Calculated properties

PuRuB4 (space group Cmmm), uniaxially strained by +3% along [010] by LDA (remark: not the ground state) → density of states within about 0.4 eV of the Fermi energy 0.922 states/eV per atom, spin polarisation in the vicinity of the Fermi level 67.94 %, highest spin magnetic moment among all atomic sites 4.421 μB
SnCd2STe2 (space group C2/m) by PBEsol → density of states within about 0.4 eV of the Fermi energy 0.182 states/eV per atom
La5Nb2O12 (space group C2/m), uniaxially strained by +1.5% along [100] by optPBE-vdW → density of states within about 0.4 eV of the Fermi energy 0.110 states/eV per atom
Bi2Sn3As6 (space group R3m) by r2SCAN → density of states within about 0.4 eV of the Fermi energy 0.255 states/eV per atom
VTi2Si3C6 (space group P3m1) by WC → density of states within about 0.4 eV of the Fermi energy 0.308 states/eV per atom
La2Fe2SiGe3 (space group Pm) by r2SCAN → density of states within about 0.4 eV of the Fermi energy 0.525 states/eV per atom
MoWCr4 (space group Pmma) by PBEsol → density of states within about 0.4 eV of the Fermi energy 1.317 states/eV per atom
CoPdB2 (space group P21/c), +2% strain along [010], no Poisson relaxation by PBEsol → density of states within about 0.4 eV of the Fermi energy 0.488 states/eV per atom, energy difference ΔE with respect to the unstrained lattice 4.404 meV per atom, tension-positive uniaxial stress 7.603 GPa
VPt2S2Se4 (space group P-3m1), opposite spins on successive (10-10) layers by TM → density of states within about 0.4 eV of the Fermi energy 0.413 states/eV per atom, highest spin magnetic moment among all atomic sites 1.348 μB
Zr3V2Se10 (space group C2/m) by rev-vdW-DF2 → density of states within about 0.4 eV of the Fermi energy 0.446 states/eV per atom, spin polarisation in the vicinity of the Fermi level 46.41 %, highest spin magnetic moment among all atomic sites 1.136 μB
Hf4TaNbSe6Te6 (space group P1) by MS0 → density of states within about 0.4 eV of the Fermi energy 0.409 states/eV per atom
C2H4Sb4 (space group P21/c), (010) in-plane biaxial strain of +2% by HSE06+D3(BJ) → density of states within about 0.4 eV of the Fermi energy 0.119 states/eV per atom
Nb12As3P (space group Fm-3), lattice fixed to that of V12As3P by r2SCAN (remark: doubtful: the average over energy may be far from the value at the Fermi level itself, and can even change the other way) → density of states within about 0.4 eV of the Fermi energy 0.494 states/eV per atom
Ti3VCr2N2 (space group P-3m1) by PBEsol → density of states within about 0.4 eV of the Fermi energy 0.897 states/eV per atom, spin polarisation in the vicinity of the Fermi level 0.56 %, highest spin magnetic moment among all atomic sites 1.549 μB
MoWB4 (space group R-3m), R-3m chemical order, 0% hetero-pairs by GAM → density of states within about 0.4 eV of the Fermi energy 0.271 states/eV per atom, ΔE relative to the R-3m ordered structure (14% unlike pairs) 1.354 meV per atom
Nb4Ni3PtSi8 (space group I-42m) by PBEsol → density of states within about 0.4 eV of the Fermi energy 0.549 states/eV per atom
Ni2Al (space group Pnma) by SG4 → density of states within about 0.4 eV of the Fermi energy 0.625 states/eV per atom
MgZnLa2In2 (space group Cmme) by PBEsol (remark: doubtful: it relaxed to a cell whose proportions differ from the given one's by over 8%) → density of states within about 0.4 eV of the Fermi energy 0.935 states/eV per atom, G_VRH 22.38 GPa, Young's modulus E in the Hill approximation 58.31 GPa, largest normal-mode wavenumber at the simulation cell's Brillouin-zone center 272.6 cm^-1, total-energy difference E − E(ordered Immm) 13.54 meV per atom, isotropic Poisson ratio (VRH) 0.302
Pt10InPb (space group Pmmm) by r2SCAN → density of states within about 0.4 eV of the Fermi energy 0.801 states/eV per atom, G_VRH 46.01 GPa, Young's modulus E in the Hill approximation 129.1 GPa, isotropic Poisson ratio (VRH) 0.403, speed of sound (longitudinal, polycrystalline) 3.812 km s⁻¹, transverse sound velocity v_t of the polycrystalline aggregate 1.540 km s⁻¹
Mg2GdPt9 (space group R-3m) by HSE06 → density of states within about 0.4 eV of the Fermi energy 0.484 states/eV per atom, spin polarisation in the vicinity of the Fermi level 0.96 %, highest spin magnetic moment among all atomic sites 6.889 μB
ZrMo2S8 (space group C2/m) by LDA → density of states within about 0.4 eV of the Fermi energy 0.265 states/eV per atom
V5Rh6Ni (space group Immm) by r2SCAN+rVV10 → density of states within about 0.4 eV of the Fermi energy 0.913 states/eV per atom
UGa3 (space group P4/mmm) by HSE06 (remark: not the ground state) → density of states within about 0.4 eV of the Fermi energy 0.362 states/eV per atom, highest spin magnetic moment among all atomic sites 2.368 μB; vs observed: UGa3 (Cu3Au type, Pm-3m): ordered moment = 0.72 μB (for U, 4.2 K, neutron diffraction)
TaNb2Mo8 (space group C2/m) by r2SCAN → density of states within about 0.4 eV of the Fermi energy 0.492 states/eV per atom